Simulation summary

According to r2SCAN with HSE06 band edges, a Zr vacancy (V(Zr)) in Sr2Zr3O8 (space group C2/m) (Wyckoff site 4h, x = 0, y = 0.26, z = 0.5, growth conditions giving the lowest defect formation energy) (remark: further charges may be stable) has a defect formation energy of the -2 charge state for E_F at the valence band edge of 9.43 eV, a defect formation energy of the -3 charge state for E_F at the valence band edge of 12.00 eV and a defect formation energy of the -4 charge state for E_F at the valence band edge of 14.20 eV.
According to r2SCAN with HSE06 band edges, a Zn vacancy (V(Zn)) in Zn3BeS4 (space group I-42m) (2a position with (x, y, z) = (0, 0, 0)) has a number of unpaired electrons in the +2 charge state of 0.00, a number of unpaired electrons in the -1 charge state of 1 and a number of unpaired electrons in the -2 charge state of 0.00.
At the r2SCAN+rVV10 with HSE06 band edges level, a Ba interstitial (Ba(i)) in BaGa2Se4 (space group Cccm) (in the growth regime where the defect forms most readily) (remark: further charges may be stable) shows a formation energy for E_F in the middle of the band gap of 0.55 eV.
At the HSE06 hybrid DFT level, RbSb2(PO4)(SO4)2(011) surface (space group P-1) (top layer Rb, then O, from the bulk band edges) shows an E_vac − E_CBM of 1.1 eV.
According to r2SCAN+rVV10 with HSE06 band edges, Hg vacancy in Cu2HgSiTe2Se2 (space group C2) (in the growth that favours it most) (remark: further charges may be stable) has a formation energy for E_F in the middle of the band gap of 0.63 eV.
At the r2SCAN meta-GGA level, calcium-ferrite-type CaGa2O4(101) surface (top layer O (out of GaO), then O, Ga (out of GaO) and Ca) shows a perpendicular relaxation of the outermost oxygen atoms away from the slab's central plane of -0.18 Å.
At the r2SCAN+U level, CsFe3(SeO3)2F6(0001) surface (space group P-3m1) (top layer a half-occupied layer of Cs, then 3 O) shows an isotropic part of the surface stress tensor (positive for tension) of -0.2 N/m.
At the r2SCAN with HSE06 band edges level, Mg substituting for Sc (Mg(Sc)) in Au3ScO6 (space group P-1) (remark: further charges may be stable) shows an ε(0/1-) − E_v of 0.36 eV and an E_c − ε(0/1-) of 2.17 eV.